DFT results

Within r²SCAN, ZrPtIn2 in Cmcm, no. 63 is found to have a N(EF) including spin-orbit coupling of 0.34 per eV per atom.
Within r²SCAN, Co3Ge2 in P-6m2 is found to have a C_abs/V of a small sphere in water (400–700 nm) of 14 μm²/μm³ and a C_abs/V of a small sphere in water (700–1350 nm) of 4.9 μm²/μm³.
TiNiZn2 in F-43m, no. 216 was studied in r²SCAN, where its wavelength of the reflectance dip equals 550 nm and its reflectivity at the dip equals 45 %.
Within r2SCAN+rVV10 shifted to the HSE06 gap, Rb3Er3PuS8 in R-3m is found to have an ordinary-ray index of refraction at a wavelength of 589 nm of 2.45 and a refractive index at 589 nm for light polarized along c of 2.10.
Ca5CuGa4 in P4/mmm was studied in r²SCAN, where its absorptive part of the interband relative permittivity at 0.5 eV equals 50, its absorptive part of the interband relative permittivity at 0.75 eV equals 27, its absorptive part of the interband relative permittivity at 1 eV equals 17, its absorptive part of the interband relative permittivity at 1.25 eV equals 15, its absorptive part of the interband relative permittivity at 1.5 eV equals 17 and its absorptive part of the interband relative permittivity at 2 eV equals 8.9.
NaCaMnCl5 in C2/c, no. 15 was studied in r2SCAN+U+rVV10, where its mean atomic volume equals 27 Å³/atom.
Within r2SCAN+rVV10, La3AsTe2 in P-3m1, no. 164 is found to have a compression modulus of 64 GPa.
Rb3Sr2USe6 in C2/m, no. 12 was studied in HSE06, where its theoretical energy band gap equals 2.3 eV.
Zr4RuRh3 in P4/mmm, no. 123 was studied in r²SCAN, where its ħω_p (intraband, unscreened) equals 5.68 eV, its lowest plasmon frequency equals 11.42 eV, its plasmonic figure of merit −ε′/ε″ at 633 nm equals 0.10, its fraction of incident sunlight absorbed by an opaque specimen equals 41 %, its fraction of daylight transmitted by a 10-nm-thick film equals 38 % and its width of the hyperbolic frequency range equals 0.00 eV.
Within r2SCAN+rVV10 shifted to the HSE06 gap, C16H20MnN10O4S2 in P-1, no. 2 is found to have a refractive index n (λ → ∞) of 1.78, a high-frequency dielectric constant of 3.18, a refractive index n (λ = 589 nm) of 1.83, a long-wavelength refractive-index anisotropy of 0.530, a Δn at 589 nm of 0.597 and a reciprocal dispersive power of 22.
LiYAsH in P4/nmm, no. 129 was studied in r²SCAN, where its mean atomic volume equals 16 Å³/atom.
Zn2P3Cl in C2/c, no. 15 was studied in r²SCAN, where its E_hull equals 44 meV atom⁻¹, its cohesive energy equals 2.95 eV per atom and its mass density equals 3.71 g/cm^3.
Na4FeO3 in Cc, no. 9 was studied in r2SCAN+U, where its shear modulus equals 23.1 GPa, its Young's modulus E equals 60.3 GPa, its negative ratio of transverse to axial strain equals 0.30, its mass density equals 2.76 g/cm^3, its bulk modulus −V(∂P/∂V) equals 50.4 GPa and its universal anisotropy factor AU equals 0.36. As measured, it has a density of 2.75 g/cm³ (single crystal).
Co2MnAl in P4/mmm was studied in r²SCAN, where its real relative permittivity (n² − k²) at 633 nm equals 11 and its imaginary permittivity ε″ at 633 nm equals 18.
Within r²SCAN, Rh3IrPt4 in C2/m, no. 12 is found to have a mean atoms-in-molecules (AIM) basin volume for Rh of 13.6 Å3, a mean atoms-in-molecules (AIM) basin volume for Ir of 15.0 Å3 and a mean atoms-in-molecules (AIM) basin volume for Pt of 15.2 Å3.
Within r²SCAN, BaH(OH) in P4/nmm, no. 129 is found to have a principal component of the electric field gradient at the barium site of -5.38 ×10²¹ V/m², an EFG asymmetry parameter η at the Ba site of 0.00, a magnitude of e²qQ/h at the Ba site of 30.7 MHz, a highest-frequency Ba NQR line of 15.4 MHz, a principal component of the electric field gradient at the oxygen site of 12.7 ×10²¹ V/m² and an EFG asymmetry parameter η at the O site of 0.00.
Within r2SCAN+rVV10, C20H16Cd2N10O16 in P-1, no. 2 is found to have a hole DOS mass mdh of 13 mₑ, a valence-band effective DOS at 300 K of 1.1e+21 cm^-3 and a splitting of the top two valence bands of 0.09 eV.
Within r²SCAN, Y6MgZn5 in Immm is found to have an elastic stiffness constant C44 of 42.0 GPa, an elastic stiffness constant C55 of 24.0 GPa and an elastic stiffness constant C66 of 47.8 GPa.
LaScZrIr2 in I-4m2 was studied in r²SCAN, where its La 5d PDOS at EF (states/eV/La atom) equals 1.28, its La 4f PDOS at EF (states/eV/La atom) equals 0.10, its Sc 3d PDOS at EF (states/eV/Sc atom) equals 0.67, its Zr 4d PDOS at EF (states/eV/Zr atom) equals 1.06 and its Ir 5d PDOS at EF (states/eV/Ir atom) equals 0.21.
Within r²SCAN, Ca2PtAuAl4 in Amm2, no. 38 is found to have a shortest Pt–Al distance of 2.54 Å, a shortest Au–Al distance of 2.61 Å, a shortest Ca–Pt distance of 2.91 Å and a shortest Ca–Au distance of 2.94 Å.
Within r2SCAN+U, Sr2Cr2O5N in P4/mmm, no. 123 is found to have a mean atomic volume of 11 Å³/atom.
Ba3Au2Sn4 in C2/m was studied in r²SCAN, where its mean atomic volume equals 33 Å³/atom.
La2Rh4Ge3Sb in P-4m2 was studied in r²SCAN, where its ρλ along the worst axis equals 47.0 ×10⁻¹⁶ Ω m².
CuMgO2 in I4_1/amd, no. 141 was studied in r²SCAN, where its electron band mass equals 2.90 mₑ.
Zr4Ta3 in P6/mmm, no. 191 was studied in r²SCAN, where its width of the hyperbolic frequency range equals 0.00 eV and its average interband ε₂ between 800 and 2500 nm equals 58.
AgSnIrS3 in Cmcm was studied in r²SCAN, where its absorptive part of the interband relative permittivity at 3 eV equals 9.3 and its absorptive part of the interband relative permittivity at 5 eV equals 8.7.
Hg2PuF4 in C2/m, no. 12 was studied in r2SCAN+U, where its average partial charge on mercury by Bader partitioning equals 0.25 e, its average partial charge on plutonium by Bader partitioning equals 2.55 e and its average partial charge on fluorine by Bader partitioning equals -0.76 e.
LaEuTe4 in P4mm was studied in r2SCAN+rVV10, where its magnitude of e²qQ/h at the Eu site equals 92.3 MHz and its highest-frequency Eu NQR line equals 27.7 MHz.
Within r2SCAN+rVV10, TlSrGeCl5 in C2/c, no. 15 is found to have a Tl 6s electron count per atom (filled states) of 2.0, a normalized first moment of the occupied Tl 6s projected density of states about the VBM of -3.24 eV, a Tl 6p electron count per atom (filled states) of 0.7, a Ge 4s electron count per atom (filled states) of 1.9, a normalized first moment of the occupied Ge 4s projected density of states about the VBM of -5.50 eV and a Ge 4p electron count per atom (filled states) of 1.6.
Within r2SCAN+U, Bi2CuO3(SO4) in C2/c, no. 15 is found to have an E_hull of 0.0 meV atom⁻¹, a mass density of 6.90 g/cm^3 and a formation energy per atom including spin-orbit coupling of -1.359 eV per atom.
Within r2SCAN+rVV10, C4N4S4Cl2 in Pbca, no. 61 is found to have a C 2p electron count per atom (filled states) of 2.1, a normalized first moment of the occupied C 2p projected density of states about the VBM of -6.44 eV, a N 2p electron count per atom (filled states) of 3.2, a normalized first moment of the occupied N 2p projected density of states about the VBM of -4.73 eV, a S 3p electron count per atom (filled states) of 3.7 and a normalized first moment of the occupied S 3p projected density of states about the VBM of -4.35 eV.
Within r2SCAN+rVV10 shifted to the HSE06 gap, C13H20O7 in P2_1, no. 4 is found to have an optical absorption edge at 1 μm⁻¹ (direct transitions only) of 6.26 eV, a theoretical absorption onset energy minus bandgap of 0.05 eV, an optical absorption edge at 10 μm⁻¹ (direct transitions only) of 6.35 eV, a direct optical absorption coefficient α at λ = 589 nm of 0.00 per μm and a maximum theoretical PV efficiency for a 0.5-micrometer-thick absorber (direct absorption only) of 0.0 %.